Mg$_3$Te$_2$S (P3m1, trigonal) was studied in r2SCAN+rVV10, where its magnetic moment per atom equals 0.00 Bohr magnetons per atom.
SrYScTe4 (P2/m) was studied in r2SCAN, where its magnetic moment per atom equals 0.00 Bohr magnetons per atom.
Ca$_3$Al$_3$N$_5$ (P$\bar{1}$, triclinic) was studied in r2SCAN, where its magnetic moment per atom equals 0.00 Bohr magnetons per atom.
Within r2SCAN, Li$_2$HgSnSe$_4$ (I$\bar{4}$2m, tetragonal) is found to have a magnetic moment per atom of 0.00 Bohr magnetons per atom.
Na$_2$Cu$_5$Si$_4$O$_{14}$ (P$\bar{1}$, triclinic) was studied in r2SCAN+U, where its magnetic moment per atom equals 0.00 Bohr magnetons per atom.
Within r2SCAN, Ti2IrAl3 (P63/mmc) is found to have a magnetic moment per atom of 0.39 Bohr magnetons per atom.
Co$_2$GaAl (P4/mmm, tetragonal) was studied in r2SCAN, where its magnetic moment per atom equals 0.00 Bohr magnetons per atom.
Within r2SCAN, YCu$_2$Ge$_2$ (I4/mmm, tetragonal) is found to have a magnetic moment per atom of 0.00 Bohr magnetons per atom.
stetindite (CeSiO$_4$) was studied in r2SCAN, where its magnetic moment per atom equals 0.00 Bohr magnetons per atom.
TaCo$_2$Al$_5$ (I4/mmm, tetragonal) was studied in r2SCAN, where its magnetic moment per atom equals 0.00 Bohr magnetons per atom.
Within r2SCAN, TiCr$_2$Ni$_9$ (I4/mmm, tetragonal) is found to have a magnetic moment per atom of 0.04 Bohr magnetons per atom.
Within r2SCAN+U, CaNiGe$_2$O$_6$ (C2/c, monoclinic) is found to have a magnetic moment per atom of 0.00 Bohr magnetons per atom.
Within r2SCAN, ThMoTe$_2$O$_9$ (C2/c, monoclinic) is found to have a magnetic moment per atom of 0.00 Bohr magnetons per atom.
Within PBEsol, W$_2$Si (Fddd, orthorhombic) is found to have a magnetic moment per atom of 0.00 Bohr magnetons per atom.
ZnGaAsS (Pmn2$_1$, orthorhombic) was studied in r2SCAN+rVV10, where its magnetic moment per atom equals 0.00 Bohr magnetons per atom.
Within r2SCAN, BaI2 (Fm-3m) is found to have a magnetic moment per atom of 0.00 Bohr magnetons per atom.